| Formula | Method | Remark | Result |
|---|---|---|---|
| vertical WTeSe/ZrS<sub>2</sub> heterostructure of monolayers | r2SCAN+rVV10 with HSE06 band edges | - | conduction band step from ZrS<sub>2</sub> to WTeSe 1.003 eV |
| Pm-3m PrCd(100) on Ia-3 Mg3P2(100) | r2SCAN+rVV10 | this method failed a lab check: work of separation | work of separation W<sub>sep</sub> 2.02 J/m^2 |
| crystalline W on top of HfSiO<sub>4</sub>, interfacial oxygen 7 nm⁻² | r2SCAN with HSE06 band edges | a learned potential made the glass; doubtful | Schottky barrier Φ<sub>p</sub> 3.949 eV |
| MgAg/β-Ga<sub>2</sub>O<sub>3</sub>(001) Schottky contact | r2SCAN | - | γ<sub>int</sub> -2.33 J/m^2 |
| Pm-3m TiRe(110) on P-3m1 SrMg2N2(0001) | r2SCAN+rVV10 | this method failed a lab check: work of separation | work of separation W<sub>sep</sub> 1.90 J/m^2 |
| MoO<sub>3</sub>(100) (Pnma) on K<sub>2</sub>O(111) (Fm-3m) | r2SCAN+rVV10 | - | work of separation W<sub>sep</sub> 0.94 J/m^2; shortest nearest-neighbour distance across the interface 2.66 angstrom; dipole-induced potential shift at the interface 4.44 eV |
| BaSnO3/BaZrO3 on SrHfO3(001) | a dielectric-dependent hybrid+SOC | this method failed a lab check: barrier for electrons | conduction band step from BaSnO<sub>3</sub> to BaZrO<sub>3</sub> 2.168 eV |
| Ag<sub>3</sub>Sn(100) (Pmmn) on Mg<sub>2</sub>Ge(111) (Fm-3m) | r2SCAN+rVV10 | this method failed a lab check: work of separation | work of separation W<sub>sep</sub> 0.99 J/m^2 |
| W(110)/Ti-terminated aluminium diboride-structured TiB<sub>2</sub>(0001) | r2SCAN+rVV10 | - | work of separation W<sub>sep</sub> 6.14 J/m^2; adhesion work (no more than twice the surface energy of the metal) 6.14 J/m^2; angle of contact 55 deg; interface spacing 2.32 angstrom |
| InSe(0001) (P-6m2)/Bi<sub>2</sub>O<sub>2</sub>S(021) (Pnnm) heterojunction | r2SCAN+rVV10 with HSE06 band edges | - | valence band step from Bi<sub>2</sub>O<sub>2</sub>S to InSe -0.28 eV |
| Ba<sub>0.5</sub>Pb<sub>0.5</sub>TiO<sub>3</sub>/AgNbO<sub>3</sub>, (001) orientation, at the in-plane lattice constant of SrTiO<sub>3</sub> | a dielectric-dependent hybrid+SOC | this method failed a lab check: barrier for electrons | conduction band step from Ba<sub>0.5</sub>Pb<sub>0.5</sub>TiO<sub>3</sub> to AgNbO<sub>3</sub> -0.494 eV |
| RhSb/GaN(000-1) Schottky contact | r2SCAN with HSE06 band edges | this method failed its lab check | Schottky barrier Φ<sub>n</sub> 1.81 eV; Schottky barrier Φ<sub>p</sub> 1.34 eV |
| ErPt<sub>3</sub>/GaN(000-1) Schottky contact | r2SCAN with HSE06 band edges | this method failed its lab check; 4f levels left out | Schottky barrier Φ<sub>n</sub> 1.99 eV; Schottky barrier Φ<sub>p</sub> 1.17 eV |
| TaB<sub>2</sub>/SiGe(001) Schottky contact | r2SCAN | - | γ<sub>int</sub> 1.32 J/m^2 |
| Zr<sub>0.6</sub>Ta<sub>0.4</sub>O<sub>2.2</sub>/4H-SiC interface | r2SCAN with hybrid band edges | a learned potential made the glass; this method failed a lab check: barrier for electrons | conduction band offset (CBO, Zr<sub>0.6</sub>Ta<sub>0.4</sub>O<sub>2.2</sub> minus 4H-SiC) 0.329 eV |
| TaC on AlGaN2(10-10) | r2SCAN with HSE06 band edges | this method failed its lab check | Schottky barrier Φ<sub>n</sub> 1.80 eV; Schottky barrier Φ<sub>p</sub> 2.39 eV |
| VPt<sub>3</sub>/AlN(0001) Schottky contact | r2SCAN | - | γ<sub>int</sub> 1.81 J/m^2 |
| CdSiAs<sub>2</sub>(110) (I-42d)/MgGeAs<sub>2</sub>(110) (I-42d) heterojunction | r2SCAN+rVV10 with HSE06 band edges | not checked against measurements | valence band step from MgGeAs<sub>2</sub> to CdSiAs<sub>2</sub> 0.12 eV; conduction band step from MgGeAs<sub>2</sub> to CdSiAs<sub>2</sub> 0.06 eV |
| P-6m2 WN(0001) on Pm-3m Ca3SnO(110) | r2SCAN+rVV10 | - | shortest nearest-neighbour distance across the interface 2.27 angstrom; dipole-induced potential shift at the interface 5.11 eV |
| F-43m AlSb(110) on I-42d AgAlTe2(110), fit 3 | r2SCAN+rVV10 | this method missed its lab check | valence band step from AgAlTe<sub>2</sub> to AlSb 0.40 eV; conduction band step from AgAlTe<sub>2</sub> to AlSb 0.08 eV |
| NbTi on top of Al<sub>2</sub>O<sub>3</sub> | r2SCAN with HSE06 band edges | a learned potential made the glass; doubtful | Schottky barrier Φ<sub>p</sub> 4.511 eV |
| crystalline HfTiC<sub>2</sub> on top of HfSiO<sub>4</sub>, interfacial oxygen 4.5 nm⁻² | r2SCAN with HSE06 band edges | a learned potential made the glass; doubtful | Schottky barrier Φ<sub>p</sub> 4.653 eV |
| Mo<sub>2</sub>C(010) (Pbcn) on Te<sub>2</sub>O<sub>5</sub>(001) (P2<sub>1</sub>) | r2SCAN+rVV10 | this method failed a lab check: work of separation | work of separation W<sub>sep</sub> 2.55 J/m^2 |
| crystalline W on amorphous Al2O3 with 2 O/nm² between them | r2SCAN | a learned potential made the glass | electrode work function (WF) after interface cleavage 4.890 eV; W<sub>sep</sub> (unrelaxed) 2.042 J/m^2 |